Computed values

bare β-Si3N4(0001), surface Si atom (bonded to 3 N, and to N of the adsorbate; 0.2 Å below the adsorbate-free surface's top heavy atom) beside reacted SiH2(NEt2)2 (split into C8H21N2Si (on N and Si) and H (on Si)), coverage 0.67 per nm² | r²SCAN+rVV10 (remark: the surface is metastable, as it has a lower form; other products may be lower) | min. Si-N bond distance 1.62 Å | d_max(Si–N) 1.79 Å | distance from surface Si to the bonded N atom of the adsorbate 1.95 Å